Calculated properties

formula  space group  case  lab value  theory  remark  calculated band gap [eV]
GaCuSSe  Cc, No. 9  P = 8 GPa  GaCuSSe (I-42d) at ambient pressure: optical gap 1.92 eV (absorption)  GGA-PBEsol  doubtful  0.90
HgPbTe2  P3m1, No. 156  -  -  HSEsol  -  0.79
manganese(II) chloride  P-3m1, No. 164  -  -  rSCAN  not the ground state  3.24
AlBNP  P-6m2  -1.6% biaxial strain in the (0001) plane  -  HSE06@PBE  -  1.13